{"formula": "RbAgRuCl6", "sg": "C2", "xc": "r2SCAN+rVV10", "effective density of states at the valence band edge at 300 K [cm⁻³]": 1.1e+20, "VB1–VB2 splitting in the spin channel of the VBM [eV]": 0.04, "separation of the valence-band edges of the two spin channels [eV]": 0.32}
{"formula": "Ag5CoF8", "sg": "I-4, #82", "xc": "r2SCAN+U", "effective density of states at the valence band edge at 300 K [cm⁻³]": 1.6e+20, "VB1–VB2 splitting in the spin channel of the VBM [eV]": 0.13, "separation of the valence-band edges of the two spin channels [eV]": 0.05}